At the ωB97M-V/C-PCM//B3LYP-D4 level, the aqueous cleavage of the Ge-N bond of GeF3-NHGe(OH)3 (a cluster model of the oxidised surface of a nitride of Ge) by HF (3 further explicit waters, etchant at 1 mol/L, associative path) (remark: this method missed its lab check) shows a Gibbs free energy of activation ΔG‡ at 25 °C for the greatest climb from the reactants or any previously reached minimum (whether or not on the path) of 50.3 kJ mol⁻¹ and a log10 of the per-bond transition state theory rate in s⁻¹ at 25 °C in 1 M etchant of 4.0.
According to LC-ωPBE-D3(BJ)/SMD//B3LYP-D4, the splitting of the silicon model compound SiH$_{2}$(SiH$_{3}$)-SiH$_{3}$ at the Si-Si bond by the F⁻ anion in water (associative pathway, 6 additional explicit waters, etchant concentration 1 mol/L) (remark: this method missed its lab check) has a free energy of activation ΔG$_{act}$ (25 °C, max. rise from reactants or any prior minimum) of 116.4 kJ mol⁻¹ and a log10 of the per-bond transition state theory rate in s⁻¹ at 25 °C in 1 M etchant of -7.6.
At the r2SCAN+rVV10 + transition-state theory with a kT/h prefactor level, an ordinary Si–O bond near the interface between the SiO$_{2}$ film and the polar surfaces of 4H-SiC (model no. 3) (0.2 Å into the amorphous SiO2 from interface 1, the Si face, (0001), of 4H-SiC against SiO2, total charge 0, reaction: Si-O + H2O → Si-OH + H-O) (remark: one path at one site in one model; a route with other bond changes is lower; HSE06 and r2SCAN have different tops; r2SCAN's zero-point terms may not suit the hybrids; not checked against measurements) shows a decadic logarithm of the forward rate constant in 1/s, corrected for zero-point energy, at 125 °C of -9.3, a decadic logarithm of the forward rate constant in 1/s, corrected for zero-point energy, at 400 °C of 0.0, a decadic logarithm of the ZPVE-corrected rate constant of the reverse reaction in s⁻¹ at 125 °C of -11.6 and a decadic logarithm of the ZPVE-corrected rate constant of the reverse reaction in s⁻¹ at 400 °C of -1.3.
According to r2SCAN, interstitial O in amorphous Ga-Zn-O with an Ga/Zn atomic ratio of 1/5 (remark: a learned potential made the glass; not checked against measurements; it may sooner change its charge at most sites; a lower hop is often missed) has a standard deviation over sites of the lowest single-hop barrier (charge 0, the O-O bond passes to another pair of O) of 0.29 eV.